Computed values

Calculations on TlCaSBr (space group R3m) with r2SCAN+rVV10 yield a mean electron effective mass of 1.20 electron masses.
Calculations on monoclinic C12H8FeN2 (space group P2_1/m) with r2SCAN+rVV10 yield a mean electron effective mass of 3.30 electron masses.
With DFT-r2SCAN, we obtain for tetragonal Rb3NaF4 (space group I4/mmm) a mean electron effective mass of 0.51 electron masses.
With r2SCAN+U, we obtain for tetragonal Ba2CrHfO6 (space group I4/mmm) a mean electron effective mass of 0.80 electron masses.
Calculations on orthorhombic K2PtICl3 (space group Amm2) with r2SCAN+rVV10 yield a mean electron effective mass of 0.65 electron masses.
With r2SCAN+rVV10, we obtain for tetragonal KS2 (space group I-42d) a mean electron effective mass of 4.80 electron masses.
With DFT-r2SCAN, we obtain for RbLiN2H4S2O6 (space group P-1) a mean electron effective mass of 0.55 electron masses.
With DFT-r2SCAN, we obtain for monoclinic BaMgF6 (space group C2/m) a mean electron effective mass of 6.10 electron masses.
With DFT-r2SCAN, we obtain for orthorhombic Ba3CaBi2O9 (space group Immm) a mean electron effective mass of 0.49 electron masses.
Calculations on trigonal Sc2CF2 (space group P-3m1) with r2SCAN+rVV10 yield a mean electron effective mass of 0.66 electron masses.
Calculations on rhombohedral AgVF6 (space group R-3) with DFT-r2SCAN yield a mean electron effective mass of 10.00 electron masses.
Calculations on triclinic Mg7(HAsO4)4(AsO4)2 (space group P-1) with DFT-r2SCAN yield a mean electron effective mass of 0.46 electron masses.
With DFT-r2SCAN, we obtain for monoclinic Cu2HgSiSeS3 (space group Cm) a mean electron effective mass of 0.18 electron masses.
With DFT-r2SCAN, we obtain for monoclinic NaCoTiSe3 (space group P2_1/m) a mean electron effective mass of 0.97 electron masses.
Calculations on rhombohedral La2O3 (space group R-3) with DFT-r2SCAN yield a mean electron effective mass of 0.68 electron masses.
With DFT-r2SCAN, we obtain for BaCu2(TeO3)2Cl2 (space group P21) a mean electron effective mass of 4.10 electron masses.
With DFT-r2SCAN, we obtain for trigonal LaBiSnO6 (space group P-31c) a mean electron effective mass of 0.63 electron masses.
Calculations on C8H8N8S2Zn (space group P-1) with r2SCAN+rVV10 yield a mean electron effective mass of 6.00 electron masses.
Calculations on FeGeF6 (space group P-1) with r2SCAN+U yield a mean electron effective mass of 0.61 electron masses.
With r2SCAN+rVV10, we obtain for rhombohedral Tl2InGaBr6 (space group R-3) a mean electron effective mass of 0.42 electron masses.
Calculations on tetragonal KLu(C2O4)2·4H2O (space group I4_1/a) with r2SCAN+rVV10 yield a mean electron effective mass of 6.70 electron masses.
With r2SCAN+rVV10, we obtain for monoclinic K3Ho2ErSe6 (space group C2/m) a mean electron effective mass of 0.51 electron masses.
With r2SCAN+rVV10, we obtain for monoclinic K2Mg3Br8 (space group C2/m) a mean electron effective mass of 0.36 electron masses.
Calculations on tetragonal BaSrBiInO6 (space group P4_2/nnm) with DFT-r2SCAN yield a mean electron effective mass of 0.35 electron masses.